First-principles data

r²SCAN+U predicts that monoclinic BaCo3O14P4 (P2_1/c) (remark: without LO-TO splitting) has a maximum zone-center phonon frequency (no LO-TO splitting) of 1209 cm-1.